compound  symmetry  theory  result
LaAu5  F-43m, No. 216  DFT-HSE06  volume 20.4 Å³/atom
BiAlO3  P21/m  DFT-HSE06  calculated VBM–CBM gap 3.90 eV